Task: estimate the r2SCAN+rVV10 result for the reaction H* + H* → H2(g) (recombinative desorption) at neighbouring atoms of two dimers in one row (Ge-H and Ge-H) on otherwise clean Ge(001)-2×1 in which the first atom's dimer partner is one C atom (slab model with a 2.56 nm² lateral cell).
Answer: zero-point vibrational energy correction to the barrier height -0.12 eV and ZPE(separated products) − ZPE(initial state) -0.12 eV

Q: What does r2SCAN+rVV10 give for the etch step (*Si)(*SiH)SiF2 + HF(g) + NH3(g) → (*Si)SiF3 + *SiH2 + NH3(g) (HF breaking the Si-Si chain bond, with NH3 as the proton's relay; once the site has reacted with 1 HF) on Si(110), with one H on each top Si atom (1.25 nm² cell)?
A: The zero-point correction to the activation barrier (from an intermediate) is -0.15 eV, the transition-state ZPVE relative to that of the separated reactants is 0.08 eV, the E_coads(with ZPE) − E_coads(without ZPE) for both molecules before reaction is 0.16 eV and the ΔE_ZPE (separated reactants → separated products) is 0.05 eV.

Q: What does r2SCAN+rVV10 give for the reaction (O)2Zr(C5H5)(NMe2)* + H2O → (O)2Zr(C5H5)(OH)* + HNMe2 (co-reactant's ligand exchange; following O-H* + ZrCp(NMe2)3 → O-Zr(C5H5)(NMe2)2* + HNMe2 and then O-H* + O-Zr(C5H5)(NMe2)2* → (O)2Zr(C5H5)(NMe2)* + HNMe2; the grafted Zr is bonded to three O of the surface) on hydroxylated m-ZrO2(-111) with 4.5 bridging OH groups per nm² (slab model with a 1.33 nm² lateral cell)?
A: The zero-point vibrational energy (ZPVE) correction to the barrier height, measured from the adsorbed state is -0.02 eV, the change in the transition-state energy on including ZPE, versus separated reactants is 0.07 eV, the zero-point vibrational contribution to ΔE_ads in the pre-reaction state is 0.09 eV and the ZPE(separated products) − ZPE(separated reactants) is 0.04 eV.

Task: estimate the r2SCAN+rVV10 result for the reaction O-H* + SiMe3(NMe2) → O-SiMe3* + HNMe2 (first ligand exchange) on hydroxylated bixbyite In2O3(111) with 3.4 bridging OH/nm² (slab model with a 1.78 nm² lateral cell) (remark: the saddle may be that of another motion).
Answer: zero-point vibrational energy (ZPVE) correction to the barrier height, measured from the adsorbed state 0.08 eV and change in the transition-state energy on including ZPE, versus separated reactants 0.08 eV